## AgMg₂Nb₂O₈ (No. 2)
r2SCAN shifted to the HSE06 gap results
refractive index at 589 nm (at 35° from b): 2.17
refractive index at 589 nm (at 19° from a): 2.52
refractive index at 589 nm (at 17° from c): 2.61

## Li6ZnI8 (Fm-3m)
r2SCAN+rVV10 results
volume: 27.8 Å³ per atom

## Mn2Ni9Ge (P4/mmm)
DFT (r2SCAN) results
remark: metallic, and in good metals electrons carry most of the heat
bulk over shear modulus: 2.02
longitudinal sound speed: 6.02 km/s
transverse sound speed: 3.29 km/s
mean sound speed: 3.67 km/s
Debye temperature: 489 K
minimum lattice thermal conductivity: 1.4 W/(m K)

## NbPdCu (No. 187)
DFT (r2SCAN) results
states at the Fermi level: 0.78 per eV per atom

## Hf4InAl (C2/m)
DFT (r2SCAN) results
quadrupole coupling size (Al): 7.82 MHz
highest NQR line (Al): 2.10 MHz

## ZrTiFe₂ (No. 225)
DFT (r2SCAN) results
nearest neighbours (Ti–Fe): 2.70 Å
nearest neighbours (Zr–Fe): 2.70 Å

## BaPt₂AlSn (No. 11)
DFT (r2SCAN) results
mean Bader basin volume (Ba): 25.0 Å³
mean Bader basin volume (Pt): 29.5 Å³
mean Bader basin volume (Al): 9.4 Å³
mean Bader basin volume (Sn): 21.2 Å³

## KNiAu₃(CN)₆ (No. 149)
DFT (r2SCAN) results
bulk modulus: 37 GPa